formula  space group  system  functional  strain component in the direction normal to (001) [%]
La2Pt4InSi3  P-4m2  +2% biaxial strain in the (001) plane  r2SCAN meta-GGA  -2.466
TiVO4  I-4m2  +0.75% biaxial strain in the (001) plane  r2SCAN meta-GGA  -1.125
Fe3CoMnNi  P4mm  +1.6% biaxial strain in the (001) plane  DFT (PBEsol)  -2.510
Cu8Ge  I4/mmm  +0.5% biaxial strain in the (001) plane  r2SCAN meta-GGA  -0.683
Cu2CdGeTe4  I-4  -4.5% biaxial strain in the (001) plane  r2SCAN meta-GGA  5.291
RbZn4As3  P4/mmm  +0.5% biaxial strain in the (001) plane  DFT (PBEsol)  -0.457
VNbWRu3  P4mm  +0.8% biaxial strain in the (001) plane  r2SCAN meta-GGA  -0.822
Hf5RhRu4  P4/mmm  +1% biaxial strain in the (001) plane  r2SCAN meta-GGA  -0.572
ordered Mg2Sc3Hf0.5Zr0.5  I4/mmm  -2% biaxial strain in the (001) plane  r2SCAN meta-GGA  2.837
Co3PtNi2  I41/amd  +2.4% biaxial strain in the (001) plane  DFT (PBEsol)  -2.833
SmAg2Ge2  I4/mmm  -1% biaxial strain in the (001) plane  DFT (PBEsol)  0.945
La6Sn3O2  I4/mmm  +2.4% biaxial strain in the (001) plane  r2SCAN meta-GGA  -1.535
Zr2CrAg  P4/mmm  +2% biaxial strain in the (001) plane  r2SCAN meta-GGA  -3.252
VCoGe2  P4/nmm  -0.5% biaxial strain in the (001) plane  r2SCAN meta-GGA  0.391
TaNbCo3Al3  P4mm  +1% biaxial strain in the (001) plane  r2SCAN meta-GGA  -1.325
chalcopyrite MgSiN2  I-42d  -1.2% biaxial strain in the (001) plane  DFT (PBEsol)  1.887